{"formula": "La1 Sb6 Sc5", "sg": "C2/m", "xc": "r²SCAN+rVV10", "electric field gradient Vzz at La [×10²¹ V/m²]": 0.51, "EFG asymmetry parameter η at the La site": 0.76, "abs(CQ) for La [MHz]": 2.55, "position of the highest-frequency peak in the lanthanum NQR spectrum [MHz]": 0.513}
{"formula": "As1 Br1 Ca1 Zn1", "sg": "R-3m", "xc": "r²SCAN+rVV10", "density-of-states mass of conduction electrons [m0]": 0.50, "conduction band effective density of states Nc at 300 K [cm⁻³]": 8.9e+18, "energy offset of the second conduction band from the first [eV]": 1.03, "effective mass (holes) [m0]": 0.73, "hole density-of-states effective mass [m0]": 1.9, "valence band effective density of states Nv at 300 K [cm⁻³]": 6.7e+19}
{"formula": "Ag1 Fr1 Ge1 O3", "sg": "C2/m", "xc": "HSE06", "computed lowest direct bandgap [eV]": 3.17, "bandgap calculated with spin–orbit coupling (SOC) [eV]": 3.08, "computed smallest direct gap including spin–orbit coupling (SOC) [eV]": 3.14}
{"formula": "MnNi3", "sg": "I4/mmm", "xc": "r2SCAN", "d ln μ/d ln V of the magnetic moment μ": 0.47, "bulk modulus B [GPa]": 188}
{"formula": "AlOF", "sg": "Pmmn", "xc": "r²SCAN+rVV10", "aluminum 3p occupation number per atom": 0.6, "Al 3p-band center vs. VBM (occupied states) [eV]": -4.45, "oxygen 2p occupation number per atom": 5.2, "O 2p-band center vs. VBM (occupied states) [eV]": -2.62, "fluorine 2p occupation number per atom": 5.6, "F 2p-band center vs. VBM (occupied states) [eV]": -4.30}
{"formula": "Ga1 Pd2 Pt6", "sg": "P42/mnm", "xc": "r2SCAN", "ρλ along the worst axis [×10⁻¹⁶ Ω m²]": 10.2}
{"formula": "Zr4GaAl", "sg": "P4/mcc", "xc": "r2SCAN", "L* (CIELAB colour)": 76, "color coordinate a*": -2, "CIE 1976 b* coordinate": 0.00, "chroma in the CIE L*a*b* colour space": 2}
{"formula": "Ba4PdZn3", "sg": "Pmm2", "xc": "r2SCAN", "V/N [Å³ per atom]": 34.6}
{"formula": "PoSeS", "sg": "P21/m", "xc": "r²SCAN shifted to the HSE06 gap + SOC", "index of refraction for b-polarized light (589 nm)": 4.91, "refractive index along the c axis at 589 nm": 4.94, "n (E ∥ a, λ = 589 nm)": 4.99}
{"formula": "La2Co5Zn12", "sg": "R-3m", "xc": "r2SCAN", "lanthanum 5d occupation number per atom": 3.1, "occupied La 5d band center relative to the Fermi level [eV]": -2.24, "lanthanum 4f occupation number per atom": 0.2, "occupied La 4f band center relative to the Fermi level [eV]": -1.73, "cobalt 3d occupation number per atom": 7.9, "occupied Co 3d band center relative to the Fermi level [eV]": -2.39}
{"formula": "PtZn2", "sg": "Pnma", "xc": "r2SCAN", "real dielectric function ε1(633 nm)": -16, "imaginary permittivity ε″ at 633 nm": 17}
{"formula": "Li3Co2GaO6", "sg": "P-3m1", "xc": "r²SCAN+U", "abs(CQ) for Ga [MHz]": 3.11, "position of the highest-frequency peak in the gallium NQR spectrum [MHz]": 1.55}